{"compound": "SbBiSeTe2", "system": "two-dimensional crystal, parallel bilayer, Te-on-Te stacking", "method": "PBE+D3(BJ)", "remark": "doubtful", "CBM depth below vacuum [eV]": 4.35}
{"compound": "indium gallium aluminum phosphide InGaAl2P4", "space_group": "#6", "system": "m/n superlattice, m = 3, n = 3", "method": "GGA-PBEsol", "density [g/cm3]": 3.498, "nearest-neighbor distance averaged over all atoms [Å]": 2.379, "lattice parameter a [Å]": 6.784, "b [Å]": 3.923, "c-axis length [Å]": 19.39, "β angle of the conventional unit cell [°]": 90.04}
{"compound": "Tl2Ga2SSe3", "space_group": "#156", "method": "PET-OMAD-S+D3(BJ) (machine-learned potential)", "formation enthalpy [eV atom⁻¹]": -0.31}
{"compound": "SnGeSeS", "space_group": "Pm", "method": "r2SCAN+rVV10", "mean atomic volume [Å3/atom]": 24.2}
{"compound": "AlCdC2Ni6", "space_group": "#123", "system": "m/n superlattice, m = 1, n = 1", "method": "optB88-vdW", "DOS within ~0.4 eV of E_F [states/eV per atom]": 0.532}
{"compound": "Fe-Co-Pd-Ni compound FeCoPdNi", "space_group": "#160", "method": "r²SCAN", "DOS within ~0.4 eV of E_F [states/eV per atom]": 1.051, "spin polarization around the Fermi energy [%]": -72.81, "largest local spin magnetic moment μ_spin [μ_B]": 3.086}
{"compound": "GeSnO4", "space_group": "#11", "method": "MACE-MPA-0+D3(BJ) (machine-learned potential)", "remark": "doubtful", "formation enthalpy [eV atom⁻¹]": -1.79}
{"compound": "Li2InAs", "space_group": "P4/mmm", "method": "PET-OMAD-S (machine-learned potential)", "elastic stiffness c44 [GPa]": 30.45, "largest normal-mode wavenumber at the simulation cell's Brillouin-zone center [cm-1]": 342.8}